DFT results

Task: estimate the HSE06 result for Ti6Ga2BC [C2/m, #12].
Answer: density of states N(E) averaged over approximately EF ± 0.4 eV 0.446 states/eV per atom, VRH shear modulus G 114.2 GPa, Young's modulus (Voigt–Reuss–Hill average) 274.1 GPa, highest phonon frequency at q = 0 for the cell used in the calculation 657.5 cm⁻¹, mixing energy relative to Ti3GaC and Ti3GaB in the Cmcm structure -0.760 meV atom⁻¹ and Poisson's ratio (Hill) 0.200

Task: estimate the OFR2 result for In4Co4BiSb3 [P-43m, #215] (under uniaxial strain of +2% in the [110] direction).
Answer: density of states N(E) averaged over approximately EF ± 0.4 eV 0.789 states/eV per atom

Task: estimate the r2SCAN result for CdHg3Bi4As4 [P3m1].
Answer: density of states N(E) averaged over approximately EF ± 0.4 eV 0.283 states/eV per atom, highest phonon frequency at q = 0 for the cell used in the calculation 163.8 cm⁻¹ and mixing energy relative to HgBiAs and CdBiAs in the P3m1 structure 6.617 meV atom⁻¹

Q: What does HSE06 give for Hf3Ru2Ga [P4/mmm, #123]?
A: The density of states N(E) averaged over approximately EF ± 0.4 eV is 0.460 states/eV per atom and the highest phonon frequency at q = 0 for the cell used in the calculation is 210.6 cm⁻¹.

Task: estimate the AM05+SOC result for D019 MoRh3 [P63/mmc].
Answer: density of states N(E) averaged over approximately EF ± 0.4 eV 0.812 states/eV per atom

Q: What does PBEsol give for ordered Ba0.25Sr0.75NiSi [I4mm, #107] ((100) in-plane biaxial strain of +1.5%)?
A: The density of states N(E) averaged over approximately EF ± 0.4 eV is 0.696 states/eV per atom, the strain energy is 1.919 meV atom⁻¹ and the average in-plane stress (σxx + σyy)/2 (tensile > 0) is 0.868 GPa.

Task: estimate the r2SCAN result for Co6Zn3Si2Ge [Cmmm] (+2% biaxial strain in the (001) plane, other dimensions held).
Answer: density of states N(E) averaged over approximately EF ± 0.4 eV 0.563 states/eV per atom, strain energy 11.66 meV atom⁻¹ and average in-plane stress (σxx + σyy)/2 (tensile > 0) 8.228 GPa

Task: estimate the LDA result for epsilon-Ti2N.
Answer: density of states N(E) averaged over approximately EF ± 0.4 eV 0.528 states/eV per atom

Task: estimate the PBEsol result for MnPtO4 [I41md, #109] (remark: not the ground state).
Answer: density of states N(E) averaged over approximately EF ± 0.4 eV 0.366 states/eV per atom, spin polarisation near the Fermi level 32.22 % and largest local spin magnetic moment μ_spin 2.415 μB

Task: estimate the r2SCAN+SOC result for Nb2VIr [Ama2, #40].
Answer: density of states N(E) averaged over approximately EF ± 0.4 eV 0.757 states/eV per atom and mixing energy relative to Nb3Ir and V3Ir in the Pm-3n structure 50.43 meV atom⁻¹

Task: estimate the WC result for HfS [P63/mmc, #194].
Answer: density of states N(E) averaged over approximately EF ± 0.4 eV 0.321 states/eV per atom

Task: estimate the rev-vdW-DF2 result for SrAgI3Br3 [P1].
Answer: density of states N(E) averaged over approximately EF ± 0.4 eV 0.348 states/eV per atom